Calculated properties

According to r²SCAN, ScHf₂ZrN₅(012) [Cmcm] has a surface energy σ of 1.84 J m⁻².

According to r²SCAN, the (10-10) surface of Na2Ba3Ca5B6N12 [R-3m] has a surface energy σ of 0.89 J m⁻².

According to r²SCAN, Li₂BaSrP₂(101̄1) [P3̄m1] has a surface energy σ of 0.65 J m⁻².

At the r²SCAN level, the (112̄) face of SrLaO₂(O₂) [Cm] (remark: may be polar) shows a surface energy σ of 0.63 J m⁻².